Simulation summary

Task: estimate the RPBE//r²SCAN+rVV10 result for the etch step (*O)HfF3 + HCl(g) → *OH + HfClF3(g) (HCl breaking the last Hf-O back bond; once the site has reacted with 2 HF; Hf in place of the reacting Si atom; the site also has a dative bond to *OH) on α-cristobalite SiO2(101) surface with 4.9 single silanols/nm² (1.63 nm² cell) (remark: r2SCAN+rVV10 missed its lab check on barriers; a higher saddle may lie on the way; the products lie above the transition state; the reference surface relaxed to a lower form; the saddle covers only a later part of the step).
Answer: E_act (adsorbed reactants → TS) 0.68 eV, ETS (relative to separated reactants) 0.98 eV and effective activation energy Ea,eff (largest rise from any state to any subsequent state, desorption included) 0.98 eV

Task: estimate the r²SCAN+rVV10 result for the reaction Si3H8(g) + H* → Si2H5* + SiH4(g) (exchange with a surface group; the molecule's Si atom gives one of its own H atoms to the leaving group, and takes the surface's) at a surface Si atom on H-Si(111) surface (1.15 nm² cell) (remark: not checked against measurements; the saddle covers only part of the step).
Answer: E_act (adsorbed reactants → TS) 1.73 eV, energy of the transition state with respect to the infinitely separated reactants 1.44 eV, reverse barrier from the adsorbed products 1.98 eV and overall ΔE‡ including the desorption step (greatest rise from any state to any that follows it) 1.73 eV